Calculations on the band of the bend of OH bonded to Mo (one mode per cell) at the reacting site after the step O-MoCl4* + H2O → O-MoCl3(OH)* + HCl (earlier: MoCl5 binds at O-H and loses Cl as HCl) on hydroxylated α-Al2O3(0001) surface with 15.3 bridging OH groups per nm² (1.4 nm² surface cell) with r2SCAN+rVV10 (remark: such values missed their lab check in r2SCAN+rVV10; the product may have lower forms) yield a vibrational frequency in the harmonic approximation of 906 cm-1 and a harmonic freq. (deuterated, H → D) of 681 cm-1. Calculations on oxidation of the Ge-H bond of GeH2(GeH3)-H (Ge cluster model) by H2O2(aq) with HF(aq) (+3 explicit H2O, [preassociated etchant] = 1 M, one-step oxidation) with LC-ωPBE-D3(BJ)/SMD//B3LYP-D4 (remark: this method missed its lab check; the change with temperature is unreliable; B3LYP-D4 and ωB97M-V disagree, so the saddle may be misplaced; ωB97M-V's barriers for Ge and SiGe are far above those from measured etch rates) yield a log10 of the pseudo-first-order Eyring rate constant per bond in s⁻¹ at 80 °C and 1 mol/L preassociated etchant of -13.8. With harmonic transition-state theory on rev-vdW-DF2, we obtain for the reaction Ir(C2H4)2(Cp)* → Ir(C2H4)(Cp)* + C2H4* on Ir(211) precovered with 7.7 NH per nm² (supercell area of 1.82 nm²) (remark: this method missed its lab check on clean surfaces' barriers; the barrier may be too high, as the path starts above the reactants' lowest state; DFT didn't follow the whole path; may be too fast, as any rise to the separated fragments isn't counted) a log10 of the reactive sticking coefficient at 300 °C, neglecting site blocking by the layer of -2.6. With DD-r2SCAN, we obtain for the W_Hf–V_O center in monoclinic HfO2 (space group No. 14) (3-coordinate O site, mean O–Hf bond length 2.08 Å, spin-only moments 1 μB (charge +3) and 2 μB (charge +2)) (remark: the spin is unsure; the pair isn't bound at some charges; the host also self-traps holes; such barriers missed their lab check, and real ones can be far lower) a height of the crossing point above the initial-state minimum in the configuration coordinate diagram, hole capture at q = +2 of 1.10 eV and a nonradiative hole capture barrier in the Marcus approximation, charge state +2 before capture of 1.03 eV. Calculations on a surface Ta atom (bonded to 3 N, and to N and Si of the adsorbate; 0.1 Å above the adsorbate-free surface's top heavy atom) beside reacted SiMe2(NMe2)2 (split into C4H12NSi (on Ta) and C2H6N (on Ta)) on bare θ-TaN(0001), ending in Ta (θ = 1.12 nm⁻²) with r2SCAN ΔSCF on r2SCAN+rVV10 geometries (remark: its lab check passed, but had no case like this; the surface is metastable, as it has a lower form; other products may be lower) yield a Ta 4f7/2 binding energy shift relative to the substrate peak of -0.71 eV, an initial-state contribution to the substrate-referenced tantalum 4f7/2 binding-energy shift of -0.31 eV and a screening component of the substrate-referenced tantalum 4f7/2 binding-energy shift of -0.40 eV. Calculations on the point defect Co_Ge in rutile GeO2 (space group No. 136) (charge 0, spin 1/2, about D2h symmetry, nucleus: Co with 6 O at 1.87 Å, part of the defect and with the most spin) with PBEsol on HSE06 geometries (remark: not checked against measurements) yield a CQ(⁵⁹Co) of -113 MHz. With HSE06 on r2SCAN geometries, we obtain for a Ga atom (neighbours O at 1.80, 1.87, 1.87 and 1.88 Å; nearest metal In at 3.09 Å; 2.67 Å from the defect) at interstitial H (charge +1; as a hydroxyl; nearest metals In at 2.6 Å, Ga at 2.7 Å, In at 2.7 Å, In at 3.3 Å and In at 3.4 Å) in non-crystalline In–Ga–Zn oxide with [In]:[Ga]:[Zn] = 10:1:1 (remark: such values missed their lab check; a learned potential made the glass; includes a lasting rearrangement of the glass) a ⁷¹Ga NMR quadrupolar coupling parameter C_Q of 24.5 MHz and a quadrupolar asymmetry parameter ηQ of 0.83. With LAK ΔSCF on r2SCAN geometries, we obtain for non-crystalline In–Ga–Zn oxide with [In]:[Ga]:[Zn] = 2:3:1 (sample 7, generated by quenching, no defect introduced) (remark: such values missed their lab check; a learned potential made the glass) a change in mean BE(O 1s) − mean BE(In 3d) vs. crystalline In2O3 of 0.10 eV, a change in the mean core-level separation Eb(O 1s) − Eb(Ga 2p) compared with the β-Ga2O3 crystal of -0.26 eV and a change in mean BE(O 1s) − mean BE(Zn 2p) vs. crystalline ZnO of -0.29 eV. Calculations on one Sc atom on free-standing monolayer h-BN with a 21.8° tilt boundary of pentagons and heptagons, with N-N bonds with rev-vdW-DF2 on r2SCAN+rVV10 geometries (remark: not checked against measurements; the highest hop lies on one face, not in the crossing) yield a penetration barrier through the sheet from the most stable site of 3.64 eV. Calculations on W(CO)6 on the 2×1 Ge(100) surface, each dimer half OH- and half H-terminated, with the OH ends all on one side of the row (molecular adsorbate, areal density 0.78 nm⁻²) with RPBE-D3//r2SCAN+rVV10 (remark: not checked against measurements) yield a ΔE_ads (negative means binding) of -0.51 eV. Calculations on the band of the in-plane vibration of H bonded to three Mo (mixed with the up-and-down vibration of H bonded to three Mo; the higher in wavenumber of 2 such; one mode per cell) at the reacting site after the step Et* → CH2=CH2* + H* (earlier: Et is adsorbed alone) on bare Mo(110) (1.1 nm² cell) with rev-vdW-DF2 (remark: such values missed their lab check in r2SCAN+rVV10; the product may have lower forms) yield a vibrational frequency in the harmonic approximation of 828 cm-1. Calculations on one impact of a neutral 25 eV Ar atom on initially bare TiN(100), after 11.2 exchanges per nm² of N for 2 O (incident along the normal, on a line that passes 1.72 Å from O 0.4 Å above the top and 1.61 Å from O 0.2 Å above the top, slab at 0 K, at the moment of the greatest force on the projectile) with r2SCAN molecular dynamics (remark: one trajectory, not a mean) yield a force experienced by the projectile of 38.8 eV/Å, a d(projectile–nearest Ti) of 1.63 Å, an instantaneous penetration depth of the projectile from the topmost host atom (negative above it) of -0.75 Å and a kinetic energy carried by the projectile of 6.94 eV. Calculations on a Ga atom (neighbours O at 1.85, 1.92, 1.92 and 2.04 Å; H at 1.71 Å; nearest metal Ga at 2.91 Å; 1.71 Å from the defect) at interstitial H (charge -1; as H on metal; nearest metals Ga at 1.7 Å, In at 1.8 Å, Ga at 2.3 Å, In at 2.8 Å and Ga at 3.6 Å) in amorphous In-Ga-O with In:Ga = 1:5 with r²SCAN (remark: not checked against measurements; a learned potential made the glass; usually not the lowest form at this charge; without the cell's charged background, about 0.2 eV higher per unit of positive charge; with the core hole its sign may differ) yield an initial-state contribution to the Ga 1s binding energy shift from the average over Ga atoms in the defect-free film of 0.47 eV and an initial-state chemical shift of the Ga 1s XPS binding energy from the same atom's defect-free value of 0.00 eV. With rev-vdW-DF2//r2SCAN+rVV10, we obtain for the reaction Zn* + F* + Sn(acac)2(g) → Zn(acac)* + SnF(acac)(g) at a top Zn atom (originally bonded to 5 F) on (101)-oriented ZnF2 surface (1.32 nm² supercell) (remark: not checked against measurements) a ligand-uptake reaction energy of -0.64 eV. With r²SCAN, we obtain for an O atom (bonded to 2 Ga; 2.64 Å from the defect) at an O vacancy with one H 2.6 Å away (charge -1; as H on metal; the missing O was bonded to 4 Ga; the metals nearest to the vacant site are Ga at 1.5 Å, Ga at 1.8 Å, Ga at 2.3 Å, Ga at 2.3 Å and Ga at 3.3 Å) in amorphous-phase Ga2O3 (remark: such values missed their lab check; a learned potential made the glass; metals trap two of the electrons) a NQCC C_Q for ¹⁷O of -6.27 MHz and a quadrupolar asymmetry parameter ηQ of 0.29. Calculations on F on O's site next to interstitial H in ZrSiO4 (space group I41/amd) (charge -1, spin 1/2, about C1 symmetry, nucleus: O with 1 Si at 1.65 Å and 2 Zr at 2.17 to 2.25 Å, 4.49 Å from the atom with the most spin) with PBEsol on HSE06 geometries (remark: the sign means little, as η is near 1) yield a ¹⁷O nuclear quadrupole coupling e²Qq/h of 2.88 MHz.